Pt₂MnCr (Pmmm)
functional: r²SCAN
Bader volume averaged over Cr sites: 10.2 Å3
Bader volume averaged over Mn sites: 10.3 Å3
Bader volume averaged over Pt sites: 18.8 Å3